Formula; System; Theory; Remark; CQ(²⁵Mg) [MHz]; Atomic spin population (Voronoi partitioning) [electrons]
rock salt MgO; C atom occupying an O lattice site, charge +3, spin 1/2, about Cs symmetry, nucleus: Mg with 5 O at 1.88 to 2.32 Å and 1 C at 1.97 Å, 1.97 Å from the atom with the most spin; PBEsol on HSE06 geometries; this charge is never the stable one; 9.29; 0.063
low quartz (SiO2); P atom occupying a Si lattice site complexed with a Mg atom occupying a Si lattice site, charge 0, spin 1/2, about C1 symmetry, nucleus: Mg with 4 O at 1.83 to 1.99 Å, part of the defect, 1.99 Å from the atom with the most spin; DD-PBE0 on HSE06 geometries; HSE06, which gave the structure, may spread the hole too far; -16.7; -0.005